DFT results

tetragonal BFeSr(1 0 0) (P4/nmm), 5.5 Å slab by HSEsol (remark: doubtful: it includes the strain energy of another functional's geometry) -> specific surface energy 1.27 J/m2
orthorhombic Al₄GaPt (Fddd), neutral aluminum-on-gallium antisite defect, simulation box of 24 atoms by DFT (PBEsol) -> density of states within about 0.4 eV of the Fermi energy 0.255 states/eV per atom